Task: estimate the optPBE-vdW result for orthorhombic NbTaP₂ [Pmm2] (+0.75% (010) biaxial strain).
Answer: volume 16.3 Å³/atom

Task: estimate the LAK result for rhombohedral HgNa₂K₂As₂ [R3̄m].
Answer: calculated smallest direct gap 1.137 eV